Calculated properties

| formula | space group | case | functional | result |
|---|---|---|---|---|
| (0001)-oriented InTe surface | P6₃/mmc, #194 | Te-terminated, with In beneath | r²SCAN+rVV10 | outer atoms move out from slab middle (Te) 0.00 Å |
| Ca2RuO4 | P21/c | (11-1) surface, ending in O over Ca | r2SCAN | outer atoms move out from slab middle (O) -0.01 Å |
| (101)-oriented TbZrSb surface | I4/mmm, #139 | terminated by half a plane of Zr, with Tb beneath | r²SCAN+rVV10 | outer atoms move out from slab middle (Zr) -0.22 Å |
| CaMg2As2 | P-3m1 | (10-12) surface, ending in As over Mg | r2SCAN | outer atoms move out from slab middle (As) -0.05 Å |
| (100)-oriented beta-SnB₄O₇ surface | - | terminated by half a plane of SnO, with B beneath | r2SCAN | outer atoms move out from slab middle (Sn) 0.00 Å; outer atoms move out from slab middle (O) 0.19 Å |
| (011)-oriented Ca₁₂Zn₅In surface | Immm, #71 | terminated by half a plane of In, with Ca beneath | r2SCAN | outer atoms move out from slab middle (In) -0.50 Å |
| ZrNb5 | Cmmm | (110) surface, ending in half a plane of Zr over Nb | r2SCAN | outer atoms move out from slab middle (Zr) -0.19 Å |
| (101̄1)-oriented YMg₂Ni₉ surface | R3̄m, #166 | terminated by half a plane of Y, with Ni beneath | r2SCAN | outer atoms move out from slab middle (Y) -0.18 Å |
| (101)-oriented ZrP₂S₇ surface | Fddd, #70 | S-terminated, with S beneath | r²SCAN+rVV10 | outer atoms move out from slab middle (S) -0.22 Å |
| Mo2NCl7 | P-1 | (10-1) surface, ending in half a plane of N over 2 Cl, 2 Cl, MoCl2, Mo, 2 Cl, Mo, MoCl2, 2 Cl, 2 Cl, 2 N, 2 Cl, 2 Cl, MoCl2 and Mo | r²SCAN+U+rVV10 | outer atoms move out from slab middle (N) -0.07 Å |
| (103)-oriented Ta₄MoFe surface | P4/mmm, #123 | Ta₄MoFe-terminated, with Ta₄MoFe beneath | r2SCAN | outer atoms move out from slab middle (Ta) -0.05 Å; outer atoms move out from slab middle (Fe) -0.23 Å; outer atoms move out from slab middle (Mo) -0.03 Å |
| (001)-oriented LiBeAs surface | P4/nmm, #129 | Li-terminated, with As beneath | r2SCAN | outer atoms move out from slab middle (Li) -0.17 Å |
| (201)-oriented Ca₈Ga₂Al surface | C2/m, #12 | Ca-terminated, with 2 Ca beneath | r2SCAN | outer atoms move out from slab middle (Ca) 0.12 Å |
| GaV2O5 | C2/c | (001) surface, ending in half a plane of V over O | r²SCAN+U | outer atoms move out from slab middle (V) -0.37 Å |
| (0001)-oriented InSiS₃ surface | P3̄1m, #162 | terminated by 3 S, with Si beneath | r²SCAN+rVV10 | outer atoms move out from slab middle (S) 0.00 Å |
| (101̄1)-oriented CaAl₂Ge₂O₈ surface | P3̄, #147 | O-terminated, with Al beneath | r2SCAN | outer atoms move out from slab middle (O) -0.16 Å |
| (201̄)-oriented ReOF₄ surface | C2/c, #15 | F-terminated, with OF beneath | r²SCAN+rVV10 | outer atoms move out from slab middle (F) 0.04 Å |
| Ba2MgSi2O7 | P-421m | (100) surface, ending in O over Ba | r2SCAN | outer atoms move out from slab middle (O) 0.03 Å |
| (100)-oriented zinc-blende CuCl surface | F4̄3m, #216 | terminated by half a plane of Cu, with Cl beneath | r2SCAN | outer atoms move out from slab middle (Cu) -1.40 Å |
| (100)-oriented cubic Laves phase NbBe₂ surface | - | terminated by half a plane of Nb, with 2 Be beneath | r2SCAN | outer atoms move out from slab middle (Nb) -0.25 Å |
| (112̄0)-oriented 3R-CuGaO₂ surface | - | CuGaO₂-terminated, with CuGaO₂ beneath | r2SCAN | outer atoms move out from slab middle (Cu) -0.09 Å; outer atoms move out from slab middle (Ga) -0.19 Å; outer atoms move out from slab middle (O) 0.03 Å |
| NaBr·2H2O | P21/c | (001) surface, ending in H over H, O, H (out of BrHO), H, BrO (out of BrHO) and Na | r²SCAN+rVV10 | outer atoms move out from slab middle (H) -0.05 Å |
| LaMgSi2 | I41/amd | (116) surface, ending in Si over Si and La | r2SCAN | outer atoms move out from slab middle (Si) 0.11 Å |
| (100)-oriented ScMoF₆ surface | Fm3̄m, #225 | terminated by half a plane of F, with ScMoF₄ and 2 F beneath | r²SCAN+U | outer atoms move out from slab middle (F) -0.01 Å |
| (121)-oriented ordered SrTe₀.₇₅S₀.₂₅ surface | P2/c, #13 | Sr-terminated, with Sr₂Te₃S beneath | r²SCAN+rVV10 | outer atoms move out from slab middle (Sr) -0.17 Å |
| Sr5Al9 | R-3m | (01-12) surface, ending in Al over Sr | r2SCAN | outer atoms move out from slab middle (Al) -0.32 Å |
| (101̄)-oriented Bi₃ScSe₆ surface | P2₁/m, #11 | terminated by Bi (out of BiSe), with Se (out of BiSe) and Se beneath | r²SCAN+rVV10 | outer atoms move out from slab middle (Bi) 0.04 Å |
| (100)-oriented ZrCoP surface | Pnma, #62 | Zr-terminated, with Co beneath | r2SCAN | outer atoms move out from slab middle (Zr) -0.21 Å |
| C8HN4O2Rb | P21/c | (100) surface, ending in OH over RbCN2 | r²SCAN+rVV10 | outer atoms move out from slab middle (H) -0.04 Å; outer atoms move out from slab middle (O) 0.05 Å |
| Ba2TiS4 | P21/m | (010) surface, ending in S over Ba2TiS2 | r²SCAN+rVV10 | outer atoms move out from slab middle (S) -0.10 Å |
| (0001)-oriented Cu₃Sn surface | P6₃/mmc, #194 | Cu₃Sn-terminated, with Cu₃Sn beneath | r2SCAN | outer atoms move out from slab middle (Cu) -0.05 Å; outer atoms move out from slab middle (Sn) 0.24 Å |
| (110)-oriented ZrZn surface | Pm3̄m, #221 | ZrZn-terminated, with ZrZn beneath | r2SCAN | outer atoms move out from slab middle (Zr) -0.01 Å; outer atoms move out from slab middle (Zn) 0.00 Å |